(10-10) face of beta-Si3N4 carrying 4.5 NH2 and 4.5 NH groups per square nanometer, etch step (*N)2Si(OH)2 + H2O(g) → (*N)Si(OH)3 + *NH (H2O breaking the Si-N back bond; once the site has reacted with 1 H2O), lateral cell size: 1.32 nm² by transition-state theory on rev-vdW-DF2//r2SCAN+rVV10 (remark: r2SCAN+rVV10 missed its lab check on barriers; a lower path may exist) -> log10 of the rate of crossing the barrier in s⁻¹ (from the gas at 1 Torr, per free site, 25 °C) -23.8, log10 of the rate of crossing the barrier in s⁻¹ (from the gas at 1 Torr, per free site, 250 °C) -12.8, log10 of the rate of crossing the barrier in s⁻¹ (from the gas at 1 Torr, per free site, 600 °C) -6.9, log10 of the rate constant of crossing the barrier in s⁻¹ (from the adsorbed state, 25 °C) -23.3, log10 of the rate constant of crossing the barrier in s⁻¹ (from the adsorbed state, 250 °C) -8.3, log10 of the rate constant of crossing the barrier in s⁻¹ (from the adsorbed state, 600 °C) -0.3
OH-terminated α-cristobalite SiO2(101) with 4.9 OH nm⁻² as single silanols, reaction O-GaEt2* + N2O → O-GaEt(OEt)* + N2 (oxidant's insertion; following O-H* + GaEt3 → O-GaEt2* + C2H6; the grafted Ga is bonded to one O and one OH of the surface), computational cell spanning 1.63 nm^2 by transition-state theory on HSE06-D3(BJ)//r2SCAN+rVV10 (remark: not checked against measurements) -> log10 of the rate of crossing the barrier in s⁻¹ (from the gas at 1 Torr, per free site, 100 °C) -22.2, log10 of the rate of crossing the barrier in s⁻¹ (from the gas at 1 Torr, per free site, 200 °C) -16.8, log10 of the rate of crossing the barrier in s⁻¹ (from the gas at 1 Torr, per free site, 300 °C) -13.2, log10 of the rate of crossing the barrier in s⁻¹ (from the gas at 1 Torr, per free site, 400 °C) -10.7, log10 of the rate constant of crossing the barrier in s⁻¹ (from the adsorbed state, 100 °C) -15.5, log10 of the rate constant of crossing the barrier in s⁻¹ (from the adsorbed state, 200 °C) -9.6
fluorine-terminated silicon (110) with one Si-F bond per top-layer atom, etch step Cl2(g) → Cl (on a further Si and its neighbour Si) + Cl (on the site's own Si), with the surface's Si-Si parted (the first reaction of Cl2 near the Si-Si chain bond of (*Si)(*SiF)2SiF), lateral cell size: 1.25 nm² by transition-state theory on RPBE//r2SCAN+rVV10 (remark: r2SCAN+rVV10 missed its lab check on barriers; a higher saddle may lie on the way; another bond may react more easily) -> log10 of the rate of crossing the barrier in s⁻¹ (from the gas at 1 Torr, per free site, 25 °C) -20.3, log10 of the rate of crossing the barrier in s⁻¹ (from the gas at 1 Torr, per free site, 250 °C) -10.7, log10 of the rate of crossing the barrier in s⁻¹ (from the gas at 1 Torr, per free site, 600 °C) -5.4
otherwise clean AlN(11-20), reaction N2H4(g) + H* → N2H3* + H2(g) (exchange with a surface group; the molecule's H atom bonds to the surface group's H atom, and the rest of the molecule stays on the surface) at a surface Al atom, 1.07 nm² cell by transition-state theory on rev-vdW-DF2//r2SCAN+rVV10 (remark: not checked against measurements; the barrier may be largely the molecule's release from another site) -> log10 of the rate of crossing the barrier in s⁻¹ (from the gas at 1 Torr, per free site, 1350 °C) 4.6, log10 of the rate of crossing the barrier in s⁻¹ (from the gas at 1 Torr, per free site, 1600 °C) 4.3, log10 of the rate constant of crossing the barrier in s⁻¹ (from the adsorbed state, 1100 °C) 9.1, log10 of the rate constant of crossing the barrier in s⁻¹ (from the adsorbed state, 1350 °C) 9.9, log10 of the rate constant of crossing the barrier in s⁻¹ (from the adsorbed state, 1600 °C) 10.4
clean In2O3(111) surface of the bixbyite phase, ligand transfer O* + SOF2 → O-SOF* + F*, which hands F to a top In atom (originally bonded to 5 O), in-plane supercell area: 1.78 nm2 by transition-state theory on HSE06-D3(BJ)//r2SCAN+rVV10 (remark: not checked against measurements; a higher saddle may lie on the way) -> log10 of the rate of crossing the barrier in s⁻¹ (from the gas at 1 Torr, per free site, 250 °C) 0.0, log10 of the rate of crossing the barrier in s⁻¹ (from the gas at 1 Torr, per free site, 350 °C) 0.2
clean Ge(001)-2×1, reaction H2O(g) → OH* + H* (dissociative adsorption; OH goes to the Sn atom and H to the Ge atom) at neighbouring atoms of two dimers in one row (bare Ge and bare Sn), 2.56 nm² cell by transition-state theory on r2SCAN+rVV10 (remark: this method missed its lab check on barriers) -> log10 of the rate of crossing the barrier in s⁻¹ (from the gas at 1 Torr, per free site, 300 °C) 0.9, log10 of the rate of crossing the barrier in s⁻¹ (from the gas at 1 Torr, per free site, 400 °C) 1.1, log10 of the rate of crossing the barrier in s⁻¹ (from the gas at 1 Torr, per free site, 500 °C) 1.2, log10 of the rate constant of crossing the barrier in s⁻¹ (from the adsorbed state, 300 °C) 5.4, log10 of the rate constant of crossing the barrier in s⁻¹ (from the adsorbed state, 400 °C) 6.4, log10 of the rate constant of crossing the barrier in s⁻¹ (from the adsorbed state, 500 °C) 7.1
LiF (100) surface, ligand transfer F* + SOCl2 → Cl* + SOFCl, which hands Cl to a top Li atom (originally bonded to 5 F), in-plane supercell area: 1.18 nm2 by transition-state theory on rev-vdW-DF2//r2SCAN+rVV10 (remark: r2SCAN+rVV10 missed its lab check on barriers; a lower path may exist) -> log10 of the rate of crossing the barrier in s⁻¹ (from the gas at 1 Torr, per free site, 150 °C) -10.1, log10 of the rate of crossing the barrier in s⁻¹ (from the gas at 1 Torr, per free site, 250 °C) -8.1, log10 of the rate of crossing the barrier in s⁻¹ (from the gas at 1 Torr, per free site, 350 °C) -6.7, log10 of the rate constant of crossing the barrier in s⁻¹ (from the adsorbed state, 150 °C) -1.5, log10 of the rate constant of crossing the barrier in s⁻¹ (from the adsorbed state, 250 °C) 1.1, log10 of the rate constant of crossing the barrier in s⁻¹ (from the adsorbed state, 350 °C) 2.8
Ge(110), with one F on each top Ge atom, etch step (*Ge)(*GeF)GeF2 + HF(g) → (*GeF)GeF3 + *GeH (HF breaking the Ge-Ge back bond; once the site has reacted with 1 F2), 1.36 nm² cell by transition-state theory on HSE06-D3(BJ)//r2SCAN+rVV10 with a ωB97M-V cluster correction (remark: r2SCAN+rVV10 missed its lab check on barriers) -> log10 of the rate of crossing the barrier in s⁻¹ (from the gas at 1 Torr, per free site, 25 °C) -13.0, log10 of the rate of crossing the barrier in s⁻¹ (from the gas at 1 Torr, per free site, 250 °C) -6.5, log10 of the rate of crossing the barrier in s⁻¹ (from the gas at 1 Torr, per free site, 600 °C) -2.9, log10 of the rate constant of crossing the barrier in s⁻¹ (from the adsorbed state, 25 °C) -9.1, log10 of the rate constant of crossing the barrier in s⁻¹ (from the adsorbed state, 250 °C) -0.2, log10 of the rate constant of crossing the barrier in s⁻¹ (from the adsorbed state, 600 °C) 4.6
otherwise clean (10-10)-oriented InN surface, reaction Al(CH3)3(g) + NH2* → NH(Al(CH3)2)* + CH4(g) (exchange with a surface group; the two bonds swap partners) at a surface In atom, neighbouring N atom carrying H, lateral cell area 1.61 nm² by transition-state theory on RPBE//r2SCAN+rVV10 (remark: not checked against measurements; the surface rearranged as it relaxed) -> log10 of the rate of crossing the barrier in s⁻¹ (from the gas at 1 Torr, per free site, 700 °C) -1.6, log10 of the rate constant of crossing the barrier in s⁻¹ (from the adsorbed state, 400 °C) 3.2, log10 of the rate constant of crossing the barrier in s⁻¹ (from the adsorbed state, 550 °C) 5.0, log10 of the rate constant of crossing the barrier in s⁻¹ (from the adsorbed state, 700 °C) 6.3
otherwise H-passivated C(111) diamond surface, reaction H(g) + NH2* → NH* + H2(g) (abstraction by a radical) at a surface C atom, neighbouring C atom carrying H, lateral cell area 0.88 nm² by transition-state theory on HSE06-D3(BJ)//r2SCAN+rVV10 with a ωB97M-V cluster correction (remark: r2SCAN+rVV10 missed its lab check on barriers) -> log10 of the rate of crossing the barrier in s⁻¹ (from the gas at 1 Torr, per free site, 700 °C) 2.6, log10 of the rate of crossing the barrier in s⁻¹ (from the gas at 1 Torr, per free site, 900 °C) 3.0, log10 of the rate of crossing the barrier in s⁻¹ (from the gas at 1 Torr, per free site, 1100 °C) 3.3
bare (10-10)-oriented wurtzite ZnO surface, etch step CH2F2(g) → CH2F (on 1 O and 1 Zn) + F (on 1 Zn), with the surface's Zn-O formed, and Zn-O parted (CH2F2 breaking its C-F bond), lateral cell size: 1.34 nm² by transition-state theory on rev-vdW-DF2//r2SCAN+rVV10 (remark: not checked against measurements) -> log10 of the rate of crossing the barrier in s⁻¹ (from the gas at 1 Torr, per free site, 25 °C) -12.9, log10 of the rate of crossing the barrier in s⁻¹ (from the gas at 1 Torr, per free site, 250 °C) -6.5, log10 of the rate of crossing the barrier in s⁻¹ (from the gas at 1 Torr, per free site, 600 °C) -2.9, log10 of the rate constant of crossing the barrier in s⁻¹ (from the adsorbed state, 25 °C) -9.6, log10 of the rate constant of crossing the barrier in s⁻¹ (from the adsorbed state, 250 °C) 0.1, log10 of the rate constant of crossing the barrier in s⁻¹ (from the adsorbed state, 600 °C) 5.2
otherwise clean (110)-oriented GaSb surface, reaction AsH3(g) + CH3* → AsH2* + CH4(g) (exchange with a surface group; the molecule's H atom bonds to the surface group's C atom, and the rest of the molecule stays on the surface) at a surface Ga atom, neighbouring Sb atom carrying H, lateral cell area 1.58 nm² by transition-state theory on ωB97M-V//r2SCAN+rVV10 (remark: not checked against measurements) -> log10 of the rate of crossing the barrier in s⁻¹ (from the gas at 1 Torr, per free site, 400 °C) -3.2, log10 of the rate of crossing the barrier in s⁻¹ (from the gas at 1 Torr, per free site, 550 °C) -2.2, log10 of the rate of crossing the barrier in s⁻¹ (from the gas at 1 Torr, per free site, 700 °C) -1.6, log10 of the rate constant of crossing the barrier in s⁻¹ (from the adsorbed state, 400 °C) 2.0, log10 of the rate constant of crossing the barrier in s⁻¹ (from the adsorbed state, 550 °C) 3.7, log10 of the rate constant of crossing the barrier in s⁻¹ (from the adsorbed state, 700 °C) 4.9
(100) surface of Si0.5Ge0.5 in the 2×1 reconstruction with one Cl at each end of every dimer, etch step (*Si)2SiCl2 + HCl(g) → (*Si)SiCl3 + *SiH (HCl breaking the Si-Si back bond; once the site has reacted with 1 Cl2), attack on the 2.33 Å bond of Si, initial distances to Cl, Cl, Si and Si of 2.04, 2.06, 2.33 and 2.33 Å respectively, 1.22 nm² slab cell by transition-state theory on RPBE//r2SCAN+rVV10 (remark: r2SCAN+rVV10 missed its lab check on barriers; includes the strain of a crowded layer; one random arrangement of the alloy) -> log10 of the rate of crossing the barrier in s⁻¹ (from the gas at 1 Torr, per free site, 25 °C) -37.9, log10 of the rate of crossing the barrier in s⁻¹ (from the gas at 1 Torr, per free site, 250 °C) -20.6, log10 of the rate of crossing the barrier in s⁻¹ (from the gas at 1 Torr, per free site, 600 °C) -11.3
fluorinated m-ZrO2(-111), F areal density 18.0 × 10¹⁴ cm⁻², ligand transfer F* + Zn(C2H5)2 → C2H5* + ZnF(C2H5), which hands C2H5 to a top Zr atom (originally bonded to 5 F and 3 O), in-plane supercell area: 1.33 nm2 by transition-state theory on HSE06-D3(BJ)//r2SCAN+rVV10 (remark: r2SCAN+rVV10 missed its lab check on barriers; the products lie above the transition state; the starting site has a lower form; the surface is metastable, as it has a lower form) -> log10 of the rate of crossing the barrier in s⁻¹ (from the gas at 1 Torr, per free site, 150 °C) -3.4, log10 of the rate of crossing the barrier in s⁻¹ (from the gas at 1 Torr, per free site, 250 °C) -2.9, log10 of the rate of crossing the barrier in s⁻¹ (from the gas at 1 Torr, per free site, 350 °C) -2.6, log10 of the rate constant of crossing the barrier in s⁻¹ (from the adsorbed state, 150 °C) 1.9, log10 of the rate constant of crossing the barrier in s⁻¹ (from the adsorbed state, 250 °C) 3.8, log10 of the rate constant of crossing the barrier in s⁻¹ (from the adsorbed state, 350 °C) 5.0
unterminated a-Al2O3 slab, etch step CF3I(g) → CF3 (on 1 O) + I (on 1 Al), with the surface's O-Al and O-Al formed, and O-Al parted (CF3I breaking its C-I bond), lateral cell size: 1.11 nm² by transition-state theory on rev-vdW-DF2//r2SCAN+rVV10 (remark: not checked against measurements; one patch of a glass that a learned potential made) -> log10 of the rate of crossing the barrier in s⁻¹ (from the gas at 1 Torr, per free site, 25 °C) -12.8, log10 of the rate of crossing the barrier in s⁻¹ (from the gas at 1 Torr, per free site, 250 °C) -6.7, log10 of the rate of crossing the barrier in s⁻¹ (from the gas at 1 Torr, per free site, 600 °C) -3.3, log10 of the rate constant of crossing the barrier in s⁻¹ (from the adsorbed state, 25 °C) -9.2, log10 of the rate constant of crossing the barrier in s⁻¹ (from the adsorbed state, 250 °C) 0.1, log10 of the rate constant of crossing the barrier in s⁻¹ (from the adsorbed state, 600 °C) 5.1
fluorinated rutile TiO2(110), with 5.2 terminal F and 5.2 bridging F per nm², etch step *TiF + HCl(g) → *TiF-Cl + H (on 1 O) (HCl splitting its H-Cl bond), 1.15 nm² cell by transition-state theory on rev-vdW-DF2//r2SCAN+rVV10 (remark: not checked against measurements; sensitive to the slab's thickness; the surface is metastable, as it has a lower form) -> log10 of the rate of crossing the barrier in s⁻¹ (from the gas at 1 Torr, per free site, 25 °C) -19.8, log10 of the rate of crossing the barrier in s⁻¹ (from the gas at 1 Torr, per free site, 250 °C) -10.4, log10 of the rate of crossing the barrier in s⁻¹ (from the gas at 1 Torr, per free site, 600 °C) -5.2, log10 of the rate constant of crossing the barrier in s⁻¹ (from the adsorbed state, 25 °C) -13.3, log10 of the rate constant of crossing the barrier in s⁻¹ (from the adsorbed state, 250 °C) -2.9